At the hybrid DFT (HSE06) level, CdK2Ge (Cmcm) (lattice fixed to that of K2CdSn) shows a theoretical minimum vertical band gap of 0.753 eV.

According to DFT (r2SCAN), ZrHg2Sb (I-4m2) (-0.8% biaxial strain in the (001) plane) has a relative change in the (001) interplanar spacing of 0.783 %.